Simulation summary

r2SCAN meta-GGA predicts that Zn substituting for Ga at the As-terminated ErAs(001)/GaAs(001) interface (0.78×10¹⁴ per cm²) (remark: an idealized interface; this method failed its lab check on Si and Ge) has a segregation energy (from the interior of GaAs) of 0.00 eV.
r2SCAN+rVV10 predicts that δ-NbN(100) on a Ca$_{3}$SnO(100) substrate has a shortest distance across of 2.05 Å and an interface dipole of 1.05 eV.
r2SCAN+rVV10 with HSE06 band edges gives RuAl(110) bonded to AlF$_{3}$(01$\bar{1}$2) (rhombohedral trifluoride structure) an electron barrier of 2.01 eV.
r2SCAN+rVV10 gives bilayer GeI$_{2}$ (remark: this method failed a lab check: normal stiffness) a normal stiffness of 34.9 GPa/nm.
r2SCAN+rVV10 gives CuAl$_{2}$(211) on a SrIn$_{2}$O$_{4}$(100) substrate a shortest distance across of 1.77 Å and an interface dipole of 0.30 eV.
r2SCAN+rVV10 predicts that Rh(111) bonded to IrO$_{2}$(101) (rutile structure) has a work of separation of 2.93 J/m², a work of adhesion (at most twice the metal's surface energy) of 2.93 J/m², a contact angle of 84 degrees and a spacing of 1.66 Å.
r2SCAN+rVV10 with HSE06 band edges predicts that the LiZnN(110)/ZnTe(110) interface has a valence offset (film less substrate) of -0.40 eV and a conduction offset (film less substrate) of -0.53 eV.
r2SCAN+rVV10 gives Cu(111) on TiAl-ended Ti3AlN(001) (antiperovskite structure) (remark: this method failed its lab check) a work of separation of 3.21 J/m², a work of adhesion (at most twice the metal's surface energy) of 3.21 J/m² and a contact angle of 43 degrees.
r2SCAN+rVV10 predicts that monoclinic HfZrO$_{4}$(001) on a WSi$_{2}$(001) substrate (remark: an idealized interface; this method failed its lab check) has an inverse interface capacitance with relaxed ions of 0.5 m²/F and an added equivalent oxide thickness with relaxed ions of 0.2 Å.
r2SCAN meta-GGA predicts that a crystalline MoPd gate on a-HfSiO$_{4}$ (remark: a learned potential made the glass) has a work function of the parted electrode of 4.572 eV and a unrelaxed work of separation of 1.231 J/m².
r2SCAN+rVV10 with HSE06 band edges predicts that Pm-3m HoMg(110) on R-3c LaAlO3(11-20) (remark: this method failed a lab check: a barrier's change between two metals on one substrate; 4f levels left out) has an electron barrier of 0.65 eV and a hole barrier of 4.59 eV.
r2SCAN+rVV10 predicts that PtS$_{2}$(0001) on a Li$_{2}$CeN$_{2}$(0001) substrate has a work of separation of 0.70 J/m², a shortest distance across of 2.78 Å and an interface dipole of 2.33 eV.
r2SCAN+rVV10 predicts that ScSi(010) on a ZrTe$_{5}$(010) substrate has a work of separation of 1.01 J/m², a shortest distance across of 2.65 Å and a contact potential of -1.95 eV.
r2SCAN meta-GGA predicts that an YCu$_{5}$/diamond(111) Schottky junction has an interface energy of 2.89 J/m².
r2SCAN meta-GGA predicts that phosphorus impurity on the Si site at the C49 TiSi$_{2}$(131)/Si(111) interface (1.3×10¹⁴ per cm²) (remark: an idealized interface; this method failed its lab check) has an electron barrier of 0.51 eV and a hole barrier of 0.27 eV.
r2SCAN+rVV10 predicts that Co(0001) bonded to BN(0001) (layered boron nitride structure) has a spacing of 3.20 Å.